Computed values

adsorbed CH3CH(CH3)CHC(CH3)CH3 on Ru(10-11) by rev-vdW-DF2 (remark: this method missed its lab check on binding energies) -> harmonic free energy of adsorption at 10 Pa (200 °C) -0.12 eV, harmonic free energy of adsorption at 10 Pa (300 °C) 0.18 eV, harmonic free energy of adsorption at 10 Pa (400 °C) 0.48 eV
CoSi2 (Fm-3m), fluorite-type structure, in biaxial tension in (100), equal strains in the plane, free along its normal by r2SCAN (remark: past the first instability in r2SCAN) -> mean in-plane true stress (at 26% biaxial strain) 32.4 GPa, mean in-plane true stress (at 28% biaxial strain) 32.0 GPa, mean in-plane true stress (at 30% biaxial strain) 31.4 GPa
amorphous In-Ga-Zn oxide (In:Ga:Zn = 5:1:3), O atom (neighbours Ga at 1.90 Å (which has 5 O), Zn at 2.00 Å (4 O), In at 2.22 Å (5 O), In at 2.30 Å (5 O)), defect-free, quenched sample 3, 1 eV broadening, energy scale calibrated to ZnO's measured peak by r2SCAN with a full core hole (remark: such values missed their lab check; a learned potential made the glass) -> onset of the O K-edge absorption (where the cross-section reaches 0.25 Mb) 532.50 eV, centroid of the O K-edge absorption (over 528 to 548 eV) 538.19 eV, peak energy of the O K-edge absorption (1st of 2 peaks) 534.4 eV, peak energy of the O K-edge absorption (2nd of 2 peaks) 538.4 eV
indium gallium zinc oxide (P2/m, no. 10), Ir substituting for Ga, with its cations ordered, net spin 1 μB at charge +3 and 0 μB at charge +2 by DD-r2SCAN (remark: such barriers missed their lab check, and real ones can be far lower) -> classical capture barrier from the configuration-coordinate curves (electron capture at charge +3) 1.82 eV, Marcus capture barrier (electron capture at charge +3) 2.12 eV, classical capture barrier from the configuration-coordinate curves (hole capture at charge +2) 0.03 eV, Marcus capture barrier (hole capture at charge +2) 0.03 eV